crystal & symmetry & case & functional & result \\
\hline
Zn₂CuTa & - & film with its surfaces parallel to the (110) planes, ≈8 Å thick, Cu → Au substitution at the outermost Cu sites & HSE06 & calculated band gap Eg 0.00 eV \\
monoclinic Mg₄Ca₃Ge₄ & #12 & Zn_Ge center (6-fold site), 1 in every 12 substituted & HSE06 & substitution energy 1.46 eV \\